Simulation summary

[r2SCAN+rVV10] NaCl-type InTe (111) covered by orthorhombic SrSn (010): interfacial work of separation = 1.04 J m⁻², minimum atom–atom distance between film and substrate = 3.18 Å, contact potential difference Φ(film) − Φ(substrate) = -3.02 eV
[r2SCAN+rVV10] trirutile MgSb2O6 (100) covered by tetragonal NbP (001): minimum atom–atom distance between film and substrate = 1.89 Å, dipole-induced potential shift at the interface = -1.67 eV
[r2SCAN+rVV10] Fm-3m Cu(111) on Imm2 Cu2SnTe3(101): interfacial work of separation = 1.57 J m⁻², minimum atom–atom distance between film and substrate = 2.47 Å, contact potential difference Φ(film) − Φ(substrate) = 0.573 eV
[HSE06 with r2SCAN's spin-orbit shift] 1L-PtSTe/1L-HfNCl: calculated band gap of the bottom layer = 3.37 eV, calculated band gap of the top layer = 1.23 eV
[HSE06 + spin-orbit coupling] junction between In0.75Al0.25As0.75P0.25 and InxGa1−xAs (x = 0.5625), strained to In0.6875Ga0.3125As (001): conduction band discontinuity ΔEc (positive if higher in the second layer) = -0.320 eV, valence band discontinuity ΔEv (positive if higher in the first layer) = -0.253 eV, calculated band gap of the first layer = 1.07 eV, calculated band gap of the second layer = 0.499 eV
[r2SCAN+rVV10] cubic NaF (100) covered by cubic TiN (100): minimum atom–atom distance between film and substrate = 2.43 Å, dipole-induced potential shift at the interface = 1.12 eV
[r2SCAN+rVV10] Ti8ON3 (C2/m): DFT (r2SCAN+rVV10) work of adhesion to the copper (111) surface = 2.91 J m⁻²
[r2SCAN+rVV10 with HSE06 band edges] hexagonal MoN (11-20)/layered LiNbO2 (0001) (remark: this method failed a lab check: a barrier's change between two metals on one substrate): n-type barrier height = 1.91 eV, p-type barrier height = 0.451 eV